At the DFT-r2SCAN level, Ca<sub>3</sub>Fe<sub>3</sub>N<sub>5</sub> (P-1) shows an energy of formation of -0.7 eV per atom.

At the DFT (LDA) level, the (107) facet of Sc<sub>3</sub>Ag<sub>4</sub>Al<sub>4</sub> (Immm) shows a work function of 4.2 eV.

According to r2SCAN+rVV10, the (112) facet of NbSe<sub>2</sub>Cl<sub>2</sub> (P-1) has a surface energy of 0.2 J/m².

According to the study of a defect (r2SCAN, against HSE06's band edges), H<sub>i</sub> in InGa<sub>2</sub>AlO<sub>6</sub> (C2/c) has a defect's formation energy in mid-gap, under the growth that favours it of -0.43 eV.

At the DFT-r2SCAN level, Ba<sub>8</sub>Zn<sub>7</sub>Mo(CO<sub>3</sub>)<sub>8</sub>F<sub>16</sub> (Pm) shows a density of 5.02 g/cm³, an energy above competing phases of 63 meV/atom and a cohesive energy of 5.26 eV/atom.

According to DFT-HSE06, As<sub>16</sub>S<sub>17</sub> (P1) has a net moment of 0.0 μB per atom.

At the r2SCAN+rVV10 level, Ag<sub>16</sub>Sn<sub>7</sub>IrTe<sub>16</sub>Se<sub>8</sub> (Pm) shows a bulk modulus of 42 GPa.

At the r2SCAN+U level, Mg2Ni2Ta2O9 (P-3c1) shows a largest atomic moment of 1.71 μB, a magnetisation of 0.00 T and a lead of parallel spins over the best other order of -3 meV per magnetic atom.

According to r2SCAN+rVV10, Ga2GeTe (P-4m2) has a density of 5.40 g/cm³ and a cohesive energy of 3.36 eV/atom.

At the DFT-r2SCAN level, CaSc<sub>4</sub>O<sub>6</sub> (Cmcm) shows a bulk modulus of 162 GPa.

At the DFT-PBEsol level, neutral V<sub>Si</sub> in Ho<sub>3</sub>GeSi<sub>4</sub> (P-62c) (remark: 4f moments left out) shows a change of the net moment by a vacancy of 0.00 μB.

At the the study of doping limits (r2SCAN+rVV10, against HSE06's band edges) level, CaPr<sub>2</sub>Te<sub>4</sub> (P2/m) shows a n-type doping limit below the conduction-band bottom of -0.53 eV and a p-type doping limit above the valence-band top of 0.71 eV.

At the DFT-r2SCAN level, the (0001) facet of Tb<sub>6</sub>FeBi<sub>2</sub> (P-62m) shows a surface energy of 1.1 J/m².

According to r2SCAN+U, Bi<sub>3</sub>FeO<sub>6</sub> (Cmc2<sub>1</sub>) has a density of 8.38 g/cm³ and an energy above competing phases of 70 meV/atom.

According to DFT-r2SCAN, the (10-10) facet of AcMg<sub>3</sub>Zn<sub>2</sub> (P6/mmm) has an adsorption energy of whole CH4 in r2SCAN of -0.12 eV.

At the DFT-r2SCAN level, FeCo<sub>2</sub> (P4/mmm) shows an energy of the cheapest swap of two unlike atoms of 0.06 eV.